Formula; Space group; Case; Theory; Remark; Result
amorphous In-Ga-Zn oxide (In:Ga:Zn = 3:2:1); -; "O atom (bonded to 1 In and 3 Zn; 3.23 Å from the defect) at an O vacancy with one H 6.8 Å away (charge +1; as H on metal; the missing O was bonded to 2 In, 1 Ga and 1 Zn; the metals nearest to the vacant site are Zn at 1.9 Å, In at 1.9 Å, Ga at 2.3 Å, In at 2.5 Å and In at 3.4 Å)"; DFT-r2SCAN; "not checked against measurements; a learned potential made the glass; includes a lasting rearrangement of the glass; without the cell's charged background, about 0.2 eV higher per unit of positive charge; with the core hole its sign may differ"; "initial-state contribution to the O 1s binding energy shift from the average over O atoms in the defect-free film 0.38 eV; O 1s binding energy shift without final-state effects, relative to the same atom in the absence of the defect 0.07 eV"
supported Nb_5 cluster on bare GaAs(110); -; lowest form found, unreacted with the surface; rev-vdW-DF2; "the same calculation in r2SCAN+rVV10 missed its lab check; an atom lies within the surface; rests on an intact structure that is metastable against reacting with the surface"; "per-atom dissociation energy of the supported cluster into isolated adatoms 1.10 eV; E_f/atom, referenced to the bulk metal 1.30 eV"
a-SiO2 with 4.1 surface OH sites per nm²; -; band of the antisymmetric Si-O stretch of O bonded to two Si (one mode per cell) at the reacting site before the step O-H* + O-SiMe2(NMe2)* → (O)2SiMe2* + HNMe2 (earlier: SiMe2(NMe2)2 binds at O-H and loses NMe2 as HNMe2), 1.5 nm² cell; r²SCAN+rVV10; one small patch, and a learned potential made the glass; "mean internuclear distance r of the bonds taking part in the stretch 1.635 Å; Cartesian harmonic force constant k coupling the two atoms along their bond 23.4 eV/Å²; relative weight of the specified vibration in the band 68 %"
Si-doped InAlP2 (P-4m2, 3.12% of In sites substituted, 3.4×10²⁰ cm⁻³); -; ordered alloy, periodic array of neutral dopants, at the undoped r2SCAN lattice, no spin-orbit coupling; TASK on r²SCAN geometries; not checked against measurements; "ΔEV on doping (host-core aligned) -0.017 eV; remaining spectral weight at the top of the valence band 97 %; Si contribution to the valence band maximum 0.1 %; ΔEC on doping (host-core aligned) -0.108 eV; spectral weight PKm(k) of the conduction band edge state 85 %; Si character of the CBM 5.8 %"
amorphous indium zinc oxide with an atomic In:Zn ratio of 1:5; -; Zn atom (bonded to 4 O at 1.99 to 2.09 Å) (the higher in coupling of 2 such), defect-free, quenched sample 6; LAK on r²SCAN geometries; "such values missed their lab check; a learned potential made the glass; the sign means little, as η is near 1"; nuclear quadrupole coupling constant C_Q of ⁶⁷Zn -16.2 MHz
(0001) surface of β-Si3N4 terminated by NH2 (6.0 nm⁻²) and NH (6.0 nm⁻²); -; "etch step (*N)SiF3 + SF4(g) → *N(SF3) + SiF4(g) (SF4 breaking the last Si-N back bond; once the site has reacted with 2 HF; the site also has a dative bond), 1.50 nm² cell"; r²SCAN+rVV10; "this method missed its lab check on barriers; a higher saddle may lie on the way; other bonds change too; the reference surface relaxed to a lower form; the saddle covers only a later part of the step"; "reaction barrier measured from the adsorbed initial state 1.71 eV; ETS (relative to separated reactants) 1.10 eV"
tetragonal Ru2Al3 intermetallic; I4/mmm; Ar interstitial migration; PBEsol on rescaled r²SCAN geometries; "not checked against measurements; the small cell strains the interstitial, raising its energy; the small cell strains the saddle, raising its energy; a lower path may have been missed"; "Em (3D diffusion, without ZPE) 1.75 eV; activation energy for three-dimensional migration including r2SCAN zero-point energy 1.74 eV"
(10-10) surface of AlN with one NH2 group bonded to each outermost aluminum and one hydrogen atom to each outermost nitrogen; -; "band of the torsion of NH2 bonded to Al (mixed with the wag of NH2 bonded to Al; rock of NH2 bonded to Al; one mode per cell) at the reacting site before the step N-H* + MoO2Cl2 → N-MoO2Cl* + HCl, 0.9 nm² cell"; rev-vdW-DF2; less sure, as it couples to atoms that were held; wave number (harmonic) 622 1/cm
reaction H2O2 + Sn(OH)3(NHSnF3) → SnF3(OOH) + Sn(OH)3(NH2) in aqueous solution; -; undissociated molecules at 1 mol/L in pure water, no explicit solvent; r²SCAN-D4/SMD//B3LYP-D4; checked against only a few measurements; ΔG of reaction (25 °C) 15.1 kJ mol⁻¹
reaction H2* + Cl* → HCl* + H* on Al-terminated D023-ZrAl3(110); -; -; harmonic transition-state theory on rev-vdW-DF2; "this method missed its lab check on barriers; DFT didn't follow the whole path"; "common logarithm of the rate constant of the forward reaction in s⁻¹ per site, at 200 °C and unit coverages -5.1; common logarithm of the rate constant of the forward reaction in s⁻¹ per site, at 300 °C and unit coverages -2.6; common logarithm of the rate constant of the forward reaction in s⁻¹ per site, at 400 °C and unit coverages -0.8; log10 of the reverse reaction rate per site in s⁻¹ at unit coverages and 300 °C 10.7"
Ge(111) whose top-layer Ge atoms each carry one H; -; etch step (*Ge)GeH2F + H(g) → *Ge• + GeH3F(g) (H• breaking the last Ge-Ge back bond), 1.25 nm² cell; transition-state theory on rev-vdW-DF2//r²SCAN+rVV10; "r2SCAN+rVV10 missed its lab check on barriers; semilocal DFT tends to lower or remove radicals' barriers"; "log10 of the reaction rate per free site (s⁻¹) from the gas at 1 Torr and 25 °C 5.5; log10 of the reaction rate per free site (s⁻¹) from the gas at 1 Torr and 250 °C 5.4; log10 of the reaction rate per free site (s⁻¹) from the gas at 1 Torr and 600 °C 5.4"
uncovered (10-10) surface of hexagonal wurtzite-type ZnO; -; ordered monolayer of the thiol C11H24S (R-SH → RS* + H*, R = undecyl, H* on a surface anion); r²SCAN+rVV10 on rev-vdW-DF2 geometries; "not checked against measurements; a small difference, which magnifies errors"; "reaction energy ΔEr per molecule inserted into the monolayer (from 2.98 to 3.98 molecules/nm², negative if downhill) -2.6 eV; reaction energy ΔEr per molecule inserted into the monolayer (from 3.98 to 4.47 molecules/nm², negative if downhill) -1.9 eV"
am-Ga2O3; -; O atom (bonded to 3 Ga at 1.82 to 1.99 Å) (the higher in coupling of 2 such), defect-free, quenched sample 8; r²SCAN with semicore states; "such values missed their lab check; a learned potential made the glass"; ¹⁷O quadrupolar coupling constant C_Q 5.79 MHz
rutile TiO2; P4_2/mnm; As-on-O substitution; DFT-r2SCAN; this charge state isn't settled; "shortest As–O separation, defect charge +7 1.67 Å; As displacement from the ideal lattice site, charge state +7 1.70 Å"
TiC; Fm-3m; cleavage on the (211) plane, a cut that shares one atomic plane's atoms between the two sides, with C outermost on one side and Ti on the other; DFT-r2SCAN; "r2SCAN probably overstates the clean faces' magnetism; this cut was chosen for its relaxed work, and a flat one may break fewer bonds"; "unrelaxed E_sep (opening δ = 0.15 Å) 0.247 J m⁻²; unrelaxed E_sep (opening δ = 0.3 Å) 0.861 J m⁻²; unrelaxed E_sep (opening δ = 0.45 Å) 1.690 J m⁻²; unrelaxed E_sep (opening δ = 0.6 Å) 2.622 J m⁻²; unrelaxed E_sep (opening δ = 0.67 Å) 3.070 J m⁻²; unrelaxed E_sep (opening δ = 0.8 Å) 3.898 J m⁻²"
rhombohedral perovskite LaAlO3; -; Ag interstitial defect, with the pure elements as reservoirs; DFT-HSE06; "a lower state may be missing; the guest may have taken a host atom's site; not converged with the cell's size; not checked against measurements"; formation energy at the VBM for charge state -1 15.29 eV
reaction Si3H8* → SiH3SiH2SiH2* + H* on Si-terminated MnP-type RhSi(011) (axes b < a < c) precovered with 8.8 Cl per nm²; -; 1.58 nm² cell; optB88-vdW//rev-vdW-DF2; "the same calculation in rev-vdW-DF2 missed its lab check on clean surfaces' barriers; the barrier may be too low, as DFT didn't follow the whole path; the clean surface was searched harder than the layer"; change in apparent activation energy relative to the clean surface, both measured from the gas phase 0.36 eV
HfZrO4; Pc; Al on Zr's site, net spin 1 μB at charge 0 and 0 μB at charge -1; DFT-HSE06; "the same atoms are lower as another defect; the host also self-traps holes; such energies were too low in their lab check"; E_opt (vertical), hole photoionization to the valence band from charge 0 2.54 eV
hydroxylated hexagonal La2O3(0001), with 10.0 OH per nm²; -; "N atom (in C6H16N2Zr; bonded to 2 C and Zr; accepting an H bond from O; one of 2 alike) of the adsorbed product of the step O-H* + O-Zr(NEtMe)3* → (O)2Zr(NEtMe)2* + HNEtMe (earlier: Zr(NEtMe)4 binds at O-H and loses NEtMe as HNEtMe), coverage 0.83 per nm²"; HSE06 ΔSCF on r²SCAN+rVV10 geometries; "not checked against measurements; one of several forms of this termination; the surface is metastable, as it has a lower form; the product may have lower forms; a little less sure, as it converged slowly"; N 1s binding energy shift relative to N bonded to 2 C and Zr in gas-phase TEMAZ -1.86 eV
Si-Si scission by F⁻(aq) (Si model cluster: SiH2F-SiH3); -; 3 further explicit waters, etchant at 1 mol/L, associative path; r²SCAN-D4/SMD//B3LYP-D4; "this method missed its lab check; the change with temperature is unreliable; rough, as its top isn't a saddle"; log10(k_Eyring/s⁻¹) per bond at 80 °C with 1 mol/L etchant 2.2
amorphous SiOₓ with x = 1.75 (modelled as Si40O70); -; reaction Si-Si + HBr → Si-Br + H-Si of one molecule with one Si-Si bond, at one 2.38 Å bond picked as typical, with the attacked Si bonded to 3 O and 1 Si, and the leaving Si to 3 O and 1 Si at angles of 107°, 108° and 118° to the bond; rev-vdW-DF2 on r²SCAN+rVV10 geometries; "not checked against measurements; the glass is a bond-switching model"; energy of the pre-reaction complex relative to the gas-phase molecule and the bare glass 0.19 eV
F-terminated m-HfO2(-111) (18.3 F nm⁻²); -; "C atom (bonded to 2 H, C and Al; one of 2 alike) of intact adsorbed AlEt3, coverage 0.76 per nm²"; PBEsol ΔSCF on r²SCAN+rVV10 geometries; "its lab check passed, but had no case like this; the surface is metastable, as it has a lower form; partly dissociated, with a bond stretched by over 18%; a bond of the surface opens"; EB(C 1s) (adsorbate-free surface E_vac = 0, calibrated to one experimental line) 289.58 eV
chlorinated α-Al2O3(0001), with 5.1 terminal Cl and 5.1 bridging OH per nm²; -; reaction O-H* + AlMe3 → O-AlMe2* + CH4 (first ligand exchange), 1.37 nm² cell; HSE06-D3(BJ)//r²SCAN+rVV10; not checked against measurements; "adsorption energy prior to reaction (negative values indicate binding) -0.60 eV; overall reaction energy ΔE (isolated reactants → isolated products) -1.97 eV; relative energy of the adsorbed product state before desorption (separated reactants = 0) -2.08 eV; energy change on desorption of the product molecule (adsorbed → gas) 0.11 eV"
a-InGaZnO (In:Ga:Zn = 1:2:1); -; "Zn atom (neighbours O at 1.94, 1.96 and 2.01 Å; H at 1.78 Å; nearest metal In at 2.86 Å; 1.78 Å from the defect) at an O vacancy with one H 3.4 Å away (charge 0; as H on metal; the missing O was bonded to 1 In, 2 Ga and 1 Zn; the metals nearest to the vacant site are In at 1.8 Å, Zn at 2.0 Å, Ga at 2.5 Å, Ga at 3.2 Å and Ga at 3.3 Å)"; LAK on r²SCAN geometries; "a learned potential made the glass; this form is never the stable one in HSE06"; "s-orbital spin population in the atom's PAW sphere 0.004 electrons; p-electron spin moment of the atom within its PAW sphere 0.022 electrons; d spin density integrated over the atom's PAW sphere 0.022 electrons"